compound; case; theory; remark; ¹⁷O quadrupolar coupling constant C_Q [MHz]; electric field gradient asymmetry parameter
amorphous InGaZnO4; "O atom (bonded to 2 In, 1 Ga and 1 Zn; 3.89 Å from the defect) at interstitial H (charge -1; as H on metal; nearest metals Ga at 1.5 Å, Zn at 2.3 Å, Ga at 2.5 Å, Ga at 2.9 Å and Zn at 3.0 Å)"; DFT (r2SCAN); "such values missed their lab check; a learned potential made the glass; the structure isn't a minimum in HSE06; usually not the lowest form at this charge"; 1.82; 0.89